the magnesium zinc telluride MgZn₂Te₃ (space group No. 156) (lattice fixed to that of MgCd₂Te₃) was studied in mBJ, where its calculated energy band gap equals 2.0 eV.